First-principles data

## SrGdAgS3 (space group C2/m)
r²SCAN results
⟨μ_spin(Gd)⟩ including induced moments: 7 μ_B